Computed values

bare Cu(111), ordered monolayer of the thiol C2H6S (R-SH → RS* + ½ H2, R = ethyl), 5.21 molecules per nm², 2 per cell | BEEF-vdW on rev-vdW-DF2 geometries (remark: this kind of calculation missed its lab check; without the metal adatoms that real thiolates bind; such changes were mostly too negative) | change in work function after coating (Δφ): -1.25 eV